Computed values

According to vdW-DF2, C2H4 on an otherwise clean Ni(111) surface (coverage 1.20 per nm², intact) has a shortest C-Ni bond length between adsorbate and surface of 2.19 Å. According to rev-vdW-DF2, CH3CH(CH3)NC(CH2)NCH(CH2)CH2 on a NiSi(010) surface terminated by both Ni and Si atoms (indexed with b < a < c) has a minimum adsorbate–surface C–Ni distance of 2.02 Å, a minimum adsorbate–surface N–Si distance of 1.77 Å, a minimum adsorbate–surface C–Si distance of 1.92 Å, a longest C–C bond in the adsorbed species of 1.54 Å and a d_max(C-N) within the adsorbate of 1.48 Å.